{"compound": "CrHfTaO6", "space_group": "P42nm", "method": "r²SCAN+U", "⟨V_Bader⟩(Cr) [Å^3]": 7.9, "⟨V_Bader⟩(Hf) [Å^3]": 9.9, "⟨V_Bader⟩(Ta) [Å^3]": 9.0, "⟨V_Bader⟩(O) [Å^3]": 12.7}
{"compound": "CoVTi₂", "space_group": "P4/mmm, tetragonal", "method": "DFT (r2SCAN)", "⟨V_Bader⟩(Ti) [Å^3]": 11.3, "⟨V_Bader⟩(V) [Å^3]": 17.2, "⟨V_Bader⟩(Co) [Å^3]": 18.2}
{"compound": "In₂MnBaI₆", "space_group": "R3, rhombohedral", "method": "r²SCAN+U+rVV10", "⟨V_Bader⟩(Ba) [Å^3]": 29.3, "⟨V_Bader⟩(Mn) [Å^3]": 13.8, "⟨V_Bader⟩(In) [Å^3]": 34.6, "⟨V_Bader⟩(I) [Å^3]": 52.2}
{"compound": "Cr₂Ti₃Si₃", "space_group": "P6₃/mcm, hexagonal", "method": "DFT (r2SCAN)", "⟨V_Bader⟩(Ti) [Å^3]": 11.3, "⟨V_Bader⟩(Cr) [Å^3]": 11.0, "⟨V_Bader⟩(Si) [Å^3]": 17.9}
{"compound": "GaAuLa₄N", "space_group": "Cmcm, orthorhombic", "method": "DFT (r2SCAN)", "⟨V_Bader⟩(La) [Å^3]": 25.2, "⟨V_Bader⟩(Au) [Å^3]": 40.3, "⟨V_Bader⟩(Ga) [Å^3]": 38.8, "⟨V_Bader⟩(N) [Å^3]": 15.1}
{"compound": "Sc₂Ba₂Sb₂S", "space_group": "I4/mmm, tetragonal", "method": "r²SCAN+rVV10", "⟨V_Bader⟩(Ba) [Å^3]": 31.8, "⟨V_Bader⟩(Sc) [Å^3]": 12.5, "⟨V_Bader⟩(Sb) [Å^3]": 49.2, "⟨V_Bader⟩(S) [Å^3]": 24.6}
{"compound": "C18H18O", "space_group": "P21", "method": "r²SCAN+rVV10", "⟨V_Bader⟩(C) [Å^3]": 10.5, "⟨V_Bader⟩(H) [Å^3]": 6.5, "⟨V_Bader⟩(O) [Å^3]": 17.9}
{"compound": "SnY₆Se₃S₂", "space_group": "C2/m, monoclinic", "method": "DFT (r2SCAN)", "⟨V_Bader⟩(Y) [Å^3]": 16.2, "⟨V_Bader⟩(Sn) [Å^3]": 38.0, "⟨V_Bader⟩(Se) [Å^3]": 32.5, "⟨V_Bader⟩(S) [Å^3]": 28.5}
{"compound": "PaMnO₅", "space_group": "C2/c, monoclinic", "method": "DFT (r2SCAN)", "⟨V_Bader⟩(Mn) [Å^3]": 6.5, "⟨V_Bader⟩(Pa) [Å^3]": 15.2, "⟨V_Bader⟩(O) [Å^3]": 13.5}
{"compound": "PtPd₂Se₆", "space_group": "C2/m, monoclinic", "method": "r²SCAN+rVV10", "⟨V_Bader⟩(Pd) [Å^3]": 15.4, "⟨V_Bader⟩(Pt) [Å^3]": 17.5, "⟨V_Bader⟩(Se) [Å^3]": 25.4}
{"compound": "Rb2USCl5", "space_group": "I4mm", "method": "r²SCAN+U", "⟨V_Bader⟩(Rb) [Å^3]": 29.8, "⟨V_Bader⟩(U) [Å^3]": 17.6, "⟨V_Bader⟩(S) [Å^3]": 36.1, "⟨V_Bader⟩(Cl) [Å^3]": 33.5}
{"compound": "Sr₂BN₂H", "space_group": "Pnma, orthorhombic", "method": "DFT (r2SCAN)", "⟨V_Bader⟩(Sr) [Å^3]": 18.4, "⟨V_Bader⟩(B) [Å^3]": 3.8, "⟨V_Bader⟩(N) [Å^3]": 21.9, "⟨V_Bader⟩(H) [Å^3]": 14.2}
{"compound": "MgSc₄Sb₅", "space_group": "Immm, orthorhombic", "method": "r²SCAN+rVV10", "⟨V_Bader⟩(Sc) [Å^3]": 12.2, "⟨V_Bader⟩(Mg) [Å^3]": 6.9, "⟨V_Bader⟩(Sb) [Å^3]": 39.6}
{"compound": "LaCO₃F", "space_group": "P6̄2m, hexagonal", "method": "DFT (r2SCAN)", "⟨V_Bader⟩(La) [Å^3]": 17.3, "⟨V_Bader⟩(C) [Å^3]": 3.1, "⟨V_Bader⟩(O) [Å^3]": 13.8, "⟨V_Bader⟩(F) [Å^3]": 12.7}
{"compound": "C₆H₈FeKN₃O₁₀", "space_group": "P2/c, monoclinic", "method": "r²SCAN+U+rVV10", "⟨V_Bader⟩(K) [Å^3]": 18.7, "⟨V_Bader⟩(Fe) [Å^3]": 9.3, "⟨V_Bader⟩(C) [Å^3]": 5.8, "⟨V_Bader⟩(O) [Å^3]": 16.9, "⟨V_Bader⟩(N) [Å^3]": 14.2, "⟨V_Bader⟩(H) [Å^3]": 1.7}
{"compound": "Pd₄Ba₂SbAs₃", "space_group": "P4̄m2, tetragonal", "method": "DFT (r2SCAN)", "⟨V_Bader⟩(Ba) [Å^3]": 24.7, "⟨V_Bader⟩(Pd) [Å^3]": 20.4, "⟨V_Bader⟩(Sb) [Å^3]": 23.5, "⟨V_Bader⟩(As) [Å^3]": 21.8}
{"compound": "UNa₄O₅", "space_group": "I4/m, tetragonal", "method": "DFT (r2SCAN)", "⟨V_Bader⟩(Na) [Å^3]": 8.1, "⟨V_Bader⟩(U) [Å^3]": 14.6, "⟨V_Bader⟩(O) [Å^3]": 16.6}
{"compound": "AlInPd₂Ba", "space_group": "P4/nmm, tetragonal", "method": "DFT (r2SCAN)", "⟨V_Bader⟩(Ba) [Å^3]": 25.5, "⟨V_Bader⟩(Pd) [Å^3]": 27.3, "⟨V_Bader⟩(In) [Å^3]": 23.0, "⟨V_Bader⟩(Al) [Å^3]": 11.1}
{"compound": "TaOI₂", "space_group": "C2/m, monoclinic", "method": "r²SCAN+rVV10", "⟨V_Bader⟩(Ta) [Å^3]": 13.2, "⟨V_Bader⟩(O) [Å^3]": 14.3, "⟨V_Bader⟩(I) [Å^3]": 39.9}
{"compound": "Au₂CaSi₂", "space_group": "P4/nmm, tetragonal", "method": "DFT (r2SCAN)", "⟨V_Bader⟩(Ca) [Å^3]": 13.7, "⟨V_Bader⟩(Au) [Å^3]": 24.8, "⟨V_Bader⟩(Si) [Å^3]": 15.8}
{"compound": "Na₂Y₃Te₄O₁₂Cl₃", "space_group": "C2/c, monoclinic", "method": "DFT (r2SCAN)", "⟨V_Bader⟩(Na) [Å^3]": 9.1, "⟨V_Bader⟩(Y) [Å^3]": 12.2, "⟨V_Bader⟩(Te) [Å^3]": 18.5, "⟨V_Bader⟩(Cl) [Å^3]": 31.0, "⟨V_Bader⟩(O) [Å^3]": 14.5}
{"compound": "GaAgS₂", "space_group": "Pmn2₁, orthorhombic", "method": "DFT (r2SCAN)", "⟨V_Bader⟩(Ag) [Å^3]": 21.8, "⟨V_Bader⟩(Ga) [Å^3]": 13.2, "⟨V_Bader⟩(S) [Å^3]": 26.2}
{"compound": "InNi₄La₂P₃", "space_group": "P4̄m2, tetragonal", "method": "DFT (r2SCAN)", "⟨V_Bader⟩(La) [Å^3]": 19.8, "⟨V_Bader⟩(Ni) [Å^3]": 13.1, "⟨V_Bader⟩(In) [Å^3]": 17.5, "⟨V_Bader⟩(P) [Å^3]": 18.3}
{"compound": "TiCs₂Ge₃O₉", "space_group": "P6₃/m, hexagonal", "method": "DFT (r2SCAN)", "⟨V_Bader⟩(Cs) [Å^3]": 32.7, "⟨V_Bader⟩(Ti) [Å^3]": 6.8, "⟨V_Bader⟩(Ge) [Å^3]": 7.9, "⟨V_Bader⟩(O) [Å^3]": 15.5}